According to DFT-r2SCAN, Tl2HSBr in No. 11 (+1% uniaxial strain along [100]) has a d_max from Tl to its first coordination shell of 3.706 Å.

Experimentally, Ta2O5 (phase not stated) has a thermal conductivity of 0.2 W/(m K) (thin film coating, photothermal displacement). According to DFT-PBEsol, ditantalum pentoxide (Ta2O5) in No. 59 (-2% biaxial strain in the (001) plane) has a lowest zone-center optical phonon frequency (negative if imaginary) of 20.23 1/cm, a κl,avg (300 K) of 7.220 W/m·K and a lattice thermal conductivity (κxx + κyy + κzz)/3 at 300 K with one isotope per element of 7.225 W/m·K.

At the DFT-r2SCAN level, ZnAu2GeS2Se2 in No. 5 (remark: doubtful) shows a mean high-frequency relative permittivity of 6.974 and a long-wavelength refractive index n∞ averaged over polarisation directions of 2.641.

At the DFT-r2SCAN level, ordered Mg0.25Cd0.25Zn0.5Te in No. 115 shows an effective mass of electrons of 0.13 m₀.

At the DFT-r2SCAN level, ordered K0.5Rb0.5CaAs0.5Sb0.5 in No. 99 (remark: doubtful) shows a reciprocal of the direction-averaged inverse hole effective mass of 1.718 m₀.

According to r2SCAN+SOC, Mg3Ir2RhSi3 in No. 189 has a cell volume per atom of 14.7 Å3/atom.

At the DFT-r2SCAN level, Cs2Pd2PtSe4 in No. 69 shows a cell volume per atom of 29.7 Å3/atom.

At the DFT-PBEsol level, WTiC2 in No. 166 shows a ρab (phonon-limited, 300 K) of 28.70 μΩ cm, a phonon-limited electrical resistivity ρc at 300 K of 35.29 μΩ cm, a dimensionless electron–phonon coupling λel-ph of 0.837 and an electronic mean free path at T = 300 K of 3.938 nm.

At the DFT-r2SCAN level, HgSnAsSb in R3m shows a cell volume per atom of 31.9 Å3/atom.

When GaP (F-43m) is measured, the transverse speed of sound is 3.75 km/s. When GaP (cubic, F-43m) is measured, the Debye temperature is 445 K (300 K). At the PET-OMAD-S (machine-learned potential) level, gallium monophosphide (GaP) in No. 136 shows a vt (polycrystal) of 2.969 km s⁻¹ and a Debye temperature from elastic constants of 356.7 K.

At the DFT-PBEsol level, ordered Mg0.2Cd0.8Te0.4S0.6 in No. 8 shows a cell volume per atom of 27.8 Å3/atom.

When ZrPt3 (P63/mmc) is measured, the formation enthalpy is -552 kJ/mol, or -1.43 eV/atom (298 K). At the r2SCAN+rVV10 level, Cu3Au-type ZrPt3 shows a heat of formation of -1.12 eV atom⁻¹.

According to CAM-B3LYP+SOC, CsAgPo in P4/nmm (remark: without LO-TO splitting) has an ω_max(Γ) of 81 1/cm.

At the TM level, CaAg2In in Fm-3m shows a cell volume per atom of 20.9 Å3/atom.

Measurements on MgS (rock salt, Fm-3m) find a static permittivity of 11. At the r2SCAN+D3(BJ)-ATM level, MgS in R3m shows a static εr of 6.2.

According to PET-OMat-S+D3(BJ) (machine-learned potential), ordered Cs0.5Rb0.5Te in No. 26 (-2% biaxial strain in the (001) plane) has a cell volume per atom of 40.3 Å3/atom.